First-principles data

formula	symmetry	method	remark	highest Γ-point phonon frequency [cm-1]
GeMoO6Sr	P312, trigonal	DFT (PBE)	without LO-TO splitting	732
MoN3W2	Cm, monoclinic	PET-MAD-S 1.6 (machine-learned potential)	without LO-TO splitting	524